DFT results

When P substituting for C (P_C) in ordered Ta0.5Nb0.5C in P-6m2 (25% P substitution) is calculated with DFT-r2SCAN, the density of states within about 0.4 eV of the Fermi energy is 0.429 states/eV per atom.
When Cl substituting for Se (Cl_Se) (site 2 of 4) in ordered PtS0.4Se1.6 in P-3m1 (substituted fraction x = 1/32) is calculated with PBE+D3(BJ), the density of states within about 0.4 eV of the Fermi energy is 0.259 states/eV per atom.
When Ta3SiC4 in P-43m is calculated with DFT-PBE, the density of states within about 0.4 eV of the Fermi energy is 0.531 states/eV per atom.
We ran DFT-PBEsol on Si2CGe in P-4m2 and found that its density of states within about 0.4 eV of the Fermi energy is 0.189 states/eV per atom.
When W substituting for Ta (W_Ta) in Nb2TaN3 in P-6m2 (substituted fraction x = 1/4) is calculated with WC, the density of states within about 0.4 eV of the Fermi energy is 0.097 states/eV per atom.
When WTa3HfC5 in Cm is calculated with LAK, the density of states within about 0.4 eV of the Fermi energy is 0.300 states/eV per atom.
When As substituting for S (As_S) (site 4 of 4) in MoNbS4 in P-3m1 (4.17% As substitution) is calculated with r2SCAN+D3(BJ) (remark: doubtful), the density of states within about 0.4 eV of the Fermi energy is 0.436 states/eV per atom.
When the (110) surface plane of α-MoB (4.4 Å thick film) is calculated with DFT-r2SCAN, the density of states within about 0.4 eV of the Fermi energy is 0.478 states/eV per atom.